Simulation summary

With HISS, we obtain for H_i near the SiO₂/Al₀.₂₅Ga₀.₇₅N interfaces (polar faces of Al₀.₂₅Ga₀.₇₅N) (0.0 Å into the amorphous SiO2 from interface 2, the N face, (000-1), of Al0.25Ga0.75N against SiO2, bonded to 1 O at charge +1, bonded to 1 N at charge -1) (remark: one site in one model; the H stays a proton, with its electrons on the stack's own atoms; its depth differs with its charge; the same calculation in HSE06 missed its lab check) an E(+1/-1) − EV, with EV of Al₀.₂₅Ga₀.₇₅N of 3.57 eV.